Compound; Space group; Case; Method; Nearest C–Al separation [Å]; Nearest C–Ti separation [Å]; Distance from C to the nearest ideal N lattice site (vacant) [Å]
TiAlN2; I41/amd; C trapped at a vacancy of N, C next to 3 Al and 3 Ti; r2SCAN; 2.01; 2.05; 0.04